Calculated properties

* Nb$_2$Ni [P4/nmm]: HISS cell volume per atom 15.3 Å^3/atom
* YbGa$_2$Al$_2$ [I4/mmm]: DFT-HSE06 mean density of states in a window of roughly ±0.2 eV centred on E$_F$ 0.255 states/eV per atom
* RbZn$_2$BO$_3$Br$_2$ [R32], Ga$_{Zn}$, 1/8 substitution: DFT-PBEsol (remark: doubtful: the result may have an error that comes from the set-up or the analysis) maximum site-projected spin moment 0.187 μ_B
* ordered Cd$_{0.2}$Zn$_{0.8}$S$_{0.2}$Se$_{0.8}$ [I-4m2]: r2SCAN+SOC m$_e$* 0.13 mₑ
* PtBi$_2$Se [R-3m], Te$_{Se}$, 1/7 substitution: DFT-HSE06 mean density of states in a window of roughly ±0.4 eV centred on E$_F$ 0.416 states/eV per atom
* ZrWMo$_2$S$_8$ [P-6m2], Fe$_{Mo}$, 1/6 substitution: DFT-PBEsol mean density of states in a window of roughly ±0.4 eV centred on E$_F$ 0.271 states/eV per atom, near-E$_F$ spin polarization 28.75 %, total spin magnetic moment of the cell 1.875 μ_B, maximum site-projected spin moment 1.389 μ_B
* Mg$_4$PdAl [I422], (1 0 0) surface plane, thickness t = 13.4 Å: DFT-HSE06 mean density of states in a window of roughly ±0.2 eV centred on E$_F$ 0.366 states/eV per atom
* copper germanium sulfide (Cu$_2$GeS$_3$) [Imm2], Br$_{S}$ (next to 2 Cu and 2 Ge), 1/15 substitution: GAM (remark: doubtful: it includes the strain energy of another functional's geometry) ΔE$_{sub}$ 0.51 eV
* Rh$_3$Co$_5$ [I-4m2]: DFT-PBEsol cell volume per atom 11.7 Å^3/atom
* CaRhNiSi$_2$ [I-4m2], (1 0 0) surface plane, thickness t = 4.0 Å: MACE-MPA-0 (machine-learned potential) surface energy γ 1.28 J/m2
* SnCuYS3 [Ama2, No. 40], cadmium-for-copper substitution, 1 of 6 replaced: DFT-r2SCAN a 10.32 Å, cell parameter along the b axis 12.96 Å, lattice constant c 4.044 Å, ⟨d⟩ from the doped site to its 4 NNs 2.530 Å, volumetric strain based on volume per atom 2.150 %
* CaF2-type platinum dialuminide, Li$_{Al}$, 1/16 substitution: DFT-r2SCAN (remark: doubtful) ΔE$_{sub}$ 0.93 eV
* PdNiAu$_2$Sn$_6$ [P2$_1$/c], (0 1 0) surface plane, thickness t = 6.4 Å: DFT-PBEsol mean density of states in a window of roughly ±0.2 eV centred on E$_F$ 0.422 states/eV per atom
* CaPt2In7 [Fmmm], Pb substituting for In (12-fold site), 1 in 21: DFT-PBEsol (remark: doubtful: it relaxed to a cell whose proportions differ from the given one's by over 8%) ΔE$_{sub}$ 0.20 eV
* vanadium oxydibromide (VOBr$_2$) [Immm], 2D sheet, 1-layer-thick film: r2SCAN+rVV10 EA 6.43 eV
* Ti2Ag3 [P4/nmm], (110) surface, 4.7 Å film: PBEsol+SOC computed E$_{gap}$ 0.00 eV
* HfTiGaC [P-3m1], B$_{C}$ (next to 6 Ti), 1/8 substitution: DFT-HSE06 mean density of states in a window of roughly ±0.4 eV centred on E$_F$ 0.288 states/eV per atom
* RuFeIr$_4$ [Pmmm], (1 1 0) surface plane, thickness t = 6.5 Å: PBEsol+DMFT largest local d moment surviving at long times in the paramagnet 1.972 μ_B, maximum short-time (τ = 0) d-shell moment 2.502 μ_B, quasiparticle mass enhancement factor m*/m$_b$ 2.232
* VCrIr$_6$ [P-6m2], Fe$_{Ir}$ (site 2 of 2), 1/18 substitution: DFT-HSE06 mean density of states in a window of roughly ±0.4 eV centred on E$_F$ 0.438 states/eV per atom
* cubic magnesium peroxide, Ir$_{Mg}$, 1/8 substitution: DFT-PBEsol ΔE$_{sub}$ 6.04 eV
* α-molybdenum(VI) oxide [Pnma], Pd$_{Mo}$, Pd doping level: 25%: rVV10 total spin magnetic moment of the cell 2 μ_B, maximum site-projected spin moment 0.749 μ_B
* V2TiMoO8 [Immm], (001) surface, 9.8 Å film: DFT-PBEsol surface energy γ 0.58 J/m2
* La$_2$Pd$_4$AgSi$_3$ [P-4m2], Li$_{Pd}$ (site 2 of 3), 1/16 substitution: AM05 (remark: doubtful: it includes the strain energy of another functional's geometry) ΔE$_{sub}$ 1.29 eV
* Pb3ZrTiSnO9 [Cm]: AM05 (remark: doubtful) m$_e$* 0.43 mₑ